* SrCaF₄ (#123): r2SCAN (remark: without LO-TO splitting) highest Γ-point phonon frequency 378 cm⁻¹
* Ga₄AlP₂As₃ (#160): GFN1-xTB (tight binding) (remark: without LO-TO splitting) highest Γ-point phonon frequency 360 cm⁻¹